formula  symmetry  functional  G [GPa]  Young's modulus [GPa]  lab value
LiCa8Mn15Sb16  Cm  r2SCAN+rVV10  25  63  -
Sc5Ga2Sb  Cmcm  r2SCAN meta-GGA  59  141  -
GeCl  R-3m  r2SCAN meta-GGA  9  22  -
Zr3Rh4Ga8  Fm-3m  r2SCAN meta-GGA  65  172  -
Sc2NbCrC3  Cmcm  r2SCAN meta-GGA  118  292  -
Cu2FeO4  Imma  r2SCAN+U  65  173  -
Cu3Cl4  I-42m  r2SCAN meta-GGA  9  25  -
Mg2TeO5  C2/c  r2SCAN+rVV10  75  193  -
FeCo6Al5  P-3m1  r2SCAN meta-GGA  110  277  -
Ca2Bi2Se5  Pnma  r2SCAN+rVV10  11  29  -
ScHf4N6  C2/m  r2SCAN meta-GGA  157  381  -
Zr2CSe MAX phase  -  r2SCAN meta-GGA  110  269  -
Zr4Al2S  R-3m  r2SCAN meta-GGA  56  142  -
Nb8Os  I4/mmm  r2SCAN meta-GGA  48  134  -
beta-SrSi2  -  r2SCAN meta-GGA  42  102  -
Al2Se2S  Imm2  r2SCAN meta-GGA  22  54  -
Cu3GeSe4  I-42m  r2SCAN meta-GGA  26  69  -
TaPd6Cd  P4/mmm  r2SCAN meta-GGA  75  198  -
Zr3Sb  I-4  r2SCAN meta-GGA  52  135  -
Zr8Si  I4/mmm  r2SCAN meta-GGA  37  99  -
L12 TiAl3  Pm-3m  GGA-PBEsol  75  184  TiAl3 (tI8, I4/mmm): shear modulus = 93 GPa (polycrystal, average of single-crystal constants); TiAl3 (I4/mmm): Young's modulus = 220 GPa (nanoindentation)
InSnO2  R-3m  GGA-PBEsol  43  116  -
Al5Sb3Te3  Cm  r2SCAN+rVV10  25  63  -
tetragonal perovskite SrTaO2N  -  r2SCAN meta-GGA  133  325  -
CaCu  Cmcm  r2SCAN meta-GGA  20  51  -
cubic Laves phase SrPd2  Fd-3m  r2SCAN meta-GGA  35  93  -
MgZr2Ir2  I4/mmm  r2SCAN meta-GGA  51  136  -
La18Mn8AuSb36  C2  r2SCAN meta-GGA  30  76  -
Y6OsO12  R-3  r2SCAN meta-GGA  71  184  -
Ti2TaC2  C2/c  GGA-PBEsol  136  334  -
Ni2AuAl  P4/mmm  r2SCAN meta-GGA  88  228  -
Ni6SiS2  I-4m2  r2SCAN meta-GGA  67  178  -